compound & space group & system & method & local magnetic moment on the solute atom [μ_B] & ΔM$_{tot}$ (defective minus pristine cell) [μ_B] \\
\hline
bcc elemental iron & Im$\bar{3}$m & Nb$_{Fe}$ defect & RPBE & -0.6 & -3.1 \\